Simulation summary

| crystal | symmetry | case | functional | remark | result |
|---|---|---|---|---|---|
| 4H-SiC | P63mc | Pt on Si's site, 4H polytype, hexagonal (h) Si site, charge +2, no free-carrier scattering, averaged over directions | HSE06 (partly with r2SCAN force constants) + T-matrix and Boltzmann transport | the same calculation in r2SCAN missed its lab check on dopants that give free carriers; the defect's scattering is probably a little low; from a small supercell, whose images affect the defect strongly | lattice thermal conductivity (LTC) with 1 × 10^17 defects/cm^3 at T = 300 K 465 W/mK; 300 K lattice thermal conductivity at a defect density of 1E18 cm-3 429 W/mK; lattice heat conductivity for 1 × 10¹⁹ defects per cubic centimeter at 300 K 318 W/mK; 300 K lattice thermal conductivity at a defect density of 1E20 cm-3 141 W/mK |
| Si3N4 (amorphous, surface F: 4.3 nm⁻², surface NH: 4.3 nm⁻²) | - | etch step (*N)3SiF + COF2(g) → (*N)2SiF2 + *N(COF) (COF2 breaking the Si-N back bond), 1.16 nm² slab cell, reaction at the Si with starting bonds of 1.58 Å to F and 1.73, 1.77 and 1.80 Å to N, of which the 1.77 Å one is cleaved | r2SCAN+rVV10 | one patch of a glass that a learned potential made; one site of one small amorphous model; the surface is metastable, as it has a lower form | Hirshfeld charge on the reacting Si atom at the transition state 0.52 e; Hirshfeld charge on the reacting C atom at the transition state 0.27 e; Hirshfeld charge on the reacting F atom at the transition state -0.13 e |
| a-SiO2 with a surface OH coverage of 4.1 per nm² | - | bis(ethylcyclopentadienyl)ruthenium adsorbed on a full inhibitor layer of (dimethylamino)trimethylsilane (bound by SiMe3(NMe2) + H* → SiC3H9* + C2H7N; 2.8 per nm²), 1.45 nm² supercell | transition-state theory on rev-vdW-DF2//r2SCAN+rVV10 | not checked against measurements; one patch of a glass that a learned potential made; the slab has a lower form; with estimated vibrations | base-10 logarithm of the rate constant for desorption of the intact molecule in s⁻¹ at 150 °C 12.9 |
| interstitial Ni inside the layer in free-standing monolayer GaSe | - | - | HSE06 hybrid DFT | the defect holds the carrier little better than the perfect sheet does; such values missed their lab check | (−/2−) CTL above the VBM 3.40 eV; (−/2−) CTL below the CBM -0.56 eV; absolute (-1/-2) transition level (vacuum level = 0) -2.91 eV |
| O-covered Ir(111) (0.25 ML, fcc sites, 2×2) | - | C atom (in C4H10AlO; bonded to 3 H and C; C-C 1.51 Å) of reacted AlMe2(OiPr) (split into C4H10AlO (on Ir and O) and CH3 (on O)), at a coverage of 0.98/nm² | r2SCAN ΔSCF on r2SCAN+rVV10 geometries | its lab check passed, but had no case like this; other products may be lower | C 1s XPS peak position on a Fermi-referenced binding-energy scale calibrated with one measured line 283.92 eV |
| Si(100)-(2×1):H with one H per dimer atom | - | reaction Si-H* + HfCp(OMe)3 → Si-Hf(C5H5)(OMe)2* + MeOH (HfCp(OMe)3 = (cyclopentadienyl)trimethoxohafnium), 1.18 nm² supercell | ωB97M-V//r2SCAN+rVV10 | not checked against measurements | energy of the adsorbed products relative to the separated reactants 0.06 eV; reaction energy from the separated reactants to the separated products 0.47 eV; energy cost of desorbing the volatile by-product 0.41 eV |
| gaseous Cu(NEt2) | - | name: (diethylamido)copper | r2SCAN-D4//ωB97X-D3(BJ) | not checked against measurements | vertical ionization energy 6.73 eV; adiabatic ionisation potential (AIP) 6.52 eV; EA_v 0.88 eV; EA (adiabatic) 0.95 eV; VDE (anion) 1.07 eV |
| reaction Ru(tmm)(CO)3* → Ru(CH2C(CH)CH2)(CO)3* + H* on Ru(10-15) | - | tmm: trimethylenemethane | optB88-vdW//rev-vdW-DF2 | the same calculation in rev-vdW-DF2 missed its lab check; it probably has a faster way to split | activation energy from the adsorbed reactant 0.83 eV; apparent activation barrier, referenced to the gas-phase reactant -3.76 eV |
| C2/m β-Ga2O3 with 8.33% Ce-for-Ga substitution (3.2×10²¹ dopants per cm³) | - | ordered neutral dopants, site CN = 6 (O neighbors), undoped-host lattice (r2SCAN), w/o SOC | LAK on r2SCAN geometries | not checked against measurements; dopant states pin the Fermi level, so the carrier count is an estimate | supercell magnetic moment per dopant atom 0.91 μ_B; local magnetization on Ce 0.91 μ_B; contribution of Ce's neighbours to the magnetic moment -0.04 μ_B |
| monolayer MoS2 capped with amorphous SiO2 | - | Si atom (bonded to 4 O at 1.61 to 1.63 Å; 7.3 Å into the amorphous SiO2 from the interface) in a stack | PBEsol ΔSCF on HSE06+D3(BJ) geometries | atoms' shifts narrowly missed their lab check; one small model of the interface; the frozen core made Si's shifts 12% too large in test molecules | Si 2p BE shift (reference: mean peak position inside the amorphous SiO2 film) 0.08 eV; initial-state ΔBE(Si 2p) vs. mean line in the a-SiO2 interior 0.08 eV; final-state screening component of the Si 2p XPS shift from the mean line in the bulk-like region of the amorphous SiO2 0.00 eV |
| reaction of the OH⁻ anion with InCl2(H2O)–PH2 (model compound for InP) that cleaves the In–P linkage in water | - | hydrolysis reaction, 3 additional explicit waters, etchant concentration 1 mol/L | PBE0-D3(BJ)/SMD//B3LYP-D4 | this method missed its lab check; the change with temperature is unreliable; the metal has fewer neighbors than in many solids, so may react far more easily than its film; the metal may hold too few waters; ωB97M-V's barriers on metals are below measured ones | log10(k_Eyring/s⁻¹) per bond at 80 °C with 1 mol/L etchant -1.4 |
| gas-phase dissociation GaMe(OH) → GaMe + OH | - | - | PBE0-D3(BJ)//ωB97X-D3(BJ) | not checked against measurements | bond strength (BDE, 0 K) 2.89 eV |
| amorphous In-Ga oxide (In:Ga = 1:1) | - | O atom (neighbours Ga at 1.86 Å (which has 4 O), Ga at 1.90 Å (4 O), Ga at 1.92 Å (4 O); 2.61 Å from the defect) at an O vacancy (charge 0; the missing O was bonded to 2 In and 1 Ga; nearest metals In at 1.6 Å, In at 1.8 Å, Ga at 2.2 Å, Ga at 3.6 Å and Ga at 3.7 Å) | r2SCAN with half a core hole | such values missed their lab check; a learned potential made the glass | O K-edge onset energy relative to that of the same atom in the defect-free cell -0.01 eV; O K-edge NEXAFS centroid shift referenced to the same atom without the defect -0.22 eV |
| gaseous HNCO⁺ | - | doublet, cation of: isocyanic acid | ωB97X-D3(BJ) | - | zero-point energy EZP 0.531 eV |
| Al vacancy on Al-terminated θ-CuAl2(001) | - | unreconstructed, termination with the lowest surface energy | RPBE + transition-state theory with r2SCAN vibrations | the same calculation in r2SCAN missed its lab check on pure metals' adatoms | base-10 logarithm of the defect diffusion coefficient (cm²/s) at 300 °C -7.1; log10 of the surface-layer thickness–diffusivity product for mass transport (δD, cm^3 s^-1), 100 °C, at exact stoichiometry -24.6; log10 of the surface-layer thickness–diffusivity product for mass transport (δD, cm^3 s^-1), 300 °C, at exact stoichiometry -19.3; log10 of the surface-layer thickness–diffusivity product for mass transport (δD, cm^3 s^-1), 400 °C, at exact stoichiometry -17.9 |
| HfZrO4 | Pc, monoclinic | Ti_Hf, polar orthorhombic phase, Hf and Zr in alternate (001) planes, charge +1, spin 1/2, about C1 symmetry, nucleus: Hf with 7 O at 2.09 to 2.24 Å, 2.13 Å from the atom with the most spin | PBEsol on HSE06 geometries | hardly checked against measurements for such a metal; a lower, rearranged state exists; the isotropic part lacks core polarization | A_iso(¹⁷⁷Hf) -13.8 MHz; ¹⁷⁷Hf anisotropic hyperfine parameter b (A∥ = a + 2b) -0.30 MHz |